DFT results

## Sb4SeTe5 (space group P-1, #2), point defect H_i (q = 0), 30-atom cell, from the pure elements
LDA results
remark: doubtful: it includes the strain energy of another functional's geometry
defect formation energy: 0.75 eV

## anti-rutile dititanium nitride (100), 12.4 Å film
PBE results
near-Fermi-level density of states (DOS, window half-width ≈ 0.2 eV): 0.891 states/eV per atom

## WRuO4, thin film exposing the (010) face, about 14 Å thick ({110} on the underlying tetragonal axes), with Se for the outermost O
PBEsol results
near-Fermi-level density of states (DOS, window half-width ≈ 0.2 eV): 0.461 states/eV per atom

## SiGe15 (space group P3m1, #156), point defect Vac_Ge (q = 0) (site 12 of 15), 48-atom cell
LDA results
calculated energy of the lowest unoccupied state relative to the highest occupied state: 0.000 eV

## SnSi2Ge3 (space group C2, #5)
PBE results
cell length a: 5.791 Å
length of lattice vector b: 17.50 Å
c: 4.088 Å
density ρ: 4.446 g/cm3
⟨dNN⟩: 2.480 Å
average distance from Sn to its 4 nearest neighbors: 2.608 Å

## Ga4Se3S (space group P3m1)
LDA results
calculated width of the largest electronic gap close to EF: 0.707 eV
calculated energy of the lowest unoccupied state relative to the highest occupied state: 0.707 eV

## LiBaP (space group P31m), C substituting for P (next to 3 Ba and 6 Li), 1 in 9
PBEsol results
remark: doubtful
largest atomic spin magnetic moment: 0.482 Bohr magnetons

## GeSiO4 (001) (space group P21/c, #14), 9.4 Å film
PBEsol results
VBM depth below vacuum: 7.19 eV